Simulation summary

Task: estimate the r2SCAN ΔSCF on r2SCAN+rVV10 geometries result for a surface Si atom (bonded to 3 N, and to Cl of the adsorbate; 0.3 Å below the adsorbate-free surface's top heavy atom) beside reacted SiH2Cl2 (split into ClH2Si (on N and Si) and Cl (on Si)) on bare β-Si3N4(0001) (coverage 0.67 per nm²) (remark: its lab check passed, but had no case like this; the surface is metastable, as it has a lower form; other products may be lower).
Answer: core-level Si 2p3/2 binding energy (from the vacuum level of the adsorbate-free surface, calibrated to one measured line) 107.32 eV, core-level Si 2p3/2 binding-energy shift (relative to the substrate's own line) 0.51 eV, initial-state part of the Si 2p3/2 shift (relative to the substrate's own line) 0.55 eV and final-state (screening) part of the Si 2p3/2 shift (relative to the substrate's own line) -0.04 eV

Q: What does r2SCAN ΔSCF on r2SCAN+rVV10 geometries give for a surface Si atom (bonded to H and 2 Si, and to P of the adsorbate; level with the adsorbate-free surface's top heavy atom) beside reacted PCl3 (split into Cl2P (on Si) and Cl (on Si)) on Si(100)-(2×1), with one H on each dimer atom (coverage 0.85 per nm²) (remark: its lab check passed, but had no case like this; other products may be lower)?
A: The core-level Si 2p3/2 binding energy (from the vacuum level of the adsorbate-free surface, calibrated to one measured line) is 104.24 eV, the core-level Si 2p3/2 binding-energy shift (relative to the substrate's own line) is 0.39 eV, the initial-state part of the Si 2p3/2 shift (relative to the substrate's own line) is 0.12 eV and the final-state (screening) part of the Si 2p3/2 shift (relative to the substrate's own line) is 0.27 eV.

Q: What does PBEsol ΔSCF on r2SCAN+rVV10 geometries give for a Si atom (in C3H9Si; bonded to 3 C, and to O of the surface) of the adsorbed product of the step SiMe3(NMe2) → SiMe3* + NMe2* on pristine (010) facet of β-phase Ga2O3 (areal coverage of 0.73 per square nanometer) (remark: its lab check passed, but had no case like this; the surface is metastable, as it has a lower form; the product may have lower forms)?
A: The core-level Si 2p3/2 binding energy (from the vacuum level of the adsorbate-free surface, calibrated to one measured line) is 106.82 eV.

Task: estimate the r2SCAN ΔSCF on r2SCAN+rVV10 geometries result for a Si atom (in C4H11NSi; bonded to N and 2 C, and to O of the surface) of the adsorbed product of the step O-SiMe2(NMe2)* + H → O-SiMe(NMe2)(CH2)* + H2 (earlier: SiMe2(NMe2)2 binds at O-H and loses NMe2 as HNMe2) on (101) surface of α-cristobalite SiO2 with a single-silanol density of 4.9 nm⁻² (areal coverage of 0.61 per square nanometer) (remark: its lab check passed, but had no case like this; the product may have lower forms).
Answer: core-level Si 2p3/2 binding energy (from the vacuum level of the adsorbate-free surface, calibrated to one measured line) 107.12 eV, core-level Si 2p3/2 binding-energy shift (relative to the substrate's own line) -1.52 eV, initial-state part of the Si 2p3/2 shift (relative to the substrate's own line) -1.25 eV and final-state (screening) part of the Si 2p3/2 shift (relative to the substrate's own line) -0.27 eV

Q: What does PBEsol ΔSCF on r2SCAN+rVV10 geometries give for a surface Si atom (bonded to 4 Ni and Si, and to Sn of the adsorbate; level with the adsorbate-free surface's top heavy atom) beside intact adsorbed SnCl4 on clean NiSi(010) surface (indexed in Pnma with b as the shortest axis) (areal coverage of 0.89 per square nanometer) (remark: its lab check passed, but had no case like this; the thin slab distorts; the surface is metastable, as it has a lower form; partly dissociated, with a bond stretched by over 18%; at best metastable, as a reacted form is lower)?
A: The core-level Si 2p3/2 binding energy (from the Fermi level, calibrated to one measured line) is 99.64 eV and the core-level Si 2p3/2 binding-energy shift (relative to the substrate's own line) is -0.12 eV.

Q: What does r2SCAN ΔSCF on r2SCAN+rVV10 geometries give for a Si atom (in C4H12NSi; bonded to N and 2 C, and to O of the surface) of reacted SiMe3(NMe2) (split into C4H12NSi (on Ir and O) and CH3 (on O)) on O-covered Ir(111) (0.25 ML, fcc sites, 2×2) (areal coverage of 0.98 per square nanometer) (remark: its lab check passed, but had no case like this; other products may be lower)?
A: The core-level Si 2p3/2 binding energy (from the Fermi level, calibrated to one measured line) is 101.67 eV.

Task: estimate the r2SCAN ΔSCF on r2SCAN+rVV10 geometries result for a surface Si atom (bonded to 2 Si and 4 Ti, and to C of the adsorbate; level with the adsorbate-free surface's top heavy atom) beside intact adsorbed CF3COOH on clean C54-TiSi2(001) (areal coverage of 0.64 per square nanometer) (remark: its lab check passed, but had no case like this; the thin slab distorts; the surface is metastable, as it has a lower form).
Answer: core-level Si 2p3/2 binding energy (from the Fermi level, calibrated to one measured line) 99.38 eV, core-level Si 2p3/2 binding-energy shift (relative to the substrate's own line) 0.40 eV, initial-state part of the Si 2p3/2 shift (relative to the substrate's own line) 0.35 eV and final-state (screening) part of the Si 2p3/2 shift (relative to the substrate's own line) 0.05 eV

Q: What does HSE06 ΔSCF on r2SCAN+rVV10 geometries give for a surface Si atom (bonded to Si and 2 Ge, and to I of the adsorbate; 0.6 Å below the adsorbate-free surface's top heavy atom) beside reacted SiH2I2 (split into H2ISi (on Ge and Si) and I (on Si)) on adsorbate-free (100) surface of Si0.5Ge0.5 with p(2×2)-ordered tilted dimers (areal coverage of 0.82 per square nanometer) (remark: its lab check passed, but had no case like this; one random arrangement of the alloy; other products may be lower)?
A: The core-level Si 2p3/2 binding energy (from the vacuum level of the adsorbate-free surface, calibrated to one measured line) is 104.88 eV and the core-level Si 2p3/2 binding-energy shift (relative to the substrate's own line) is 0.65 eV.